Simulation summary

compound & symmetry & case & method & remark & result \\
\hline
ordered W$_{0.2}$Mo$_{0.8}$ & #69 & - & LDA & - & density of states within about 0.2 eV of the Fermi level 0.610 states/eV per atom \\
FeNiS$_{4}$ & #10 & [100] axis strained uniaxially by -1% & LDA & - & density of states within about 0.2 eV of the Fermi level 0.568 states/eV per atom; energy relative to the unstrained cell 0.972 meV/atom; uniaxial stress, positive in tension -2.156 GPa \\
Mn$_{2}$PBr & #156 & - & r²SCAN & not the ground state & density of states within about 0.2 eV of the Fermi level 0.441 states/eV per atom; mean Fermi velocity 2.992 10⁵ m/s; spin polarisation near the Fermi level -38.18 %; largest spin moment on one atom 4.065 μB \\
FeSi & #198 & at the lattice parameters of RuSi & r²SCAN & - & density of states within about 0.2 eV of the Fermi level 0.750 states/eV per atom; spin polarisation near the Fermi level -44.18 %; largest spin moment on one atom 1.984 μB \\